First-principles data

According to r2SCAN meta-GGA, Pt5PdCo5Ni [Cm] has a ∠(a, c) of the conventional cell of 122.8 deg, a mean interatomic distance between nickel and its 12 nearest neighbouring atoms of 2.665 Å and a mean interatomic distance between cobalt and its 12 nearest neighbouring atoms of 2.664 Å.